Au5AgFr2S4 [P-1, No. 2] by r2SCAN (remark: doubtful: the cell and its end members may not have kept one structure) -> mixing energy relative to FrAg3S2 and FrAu3S2 in the P-3m1 structure -5.430 meV per atom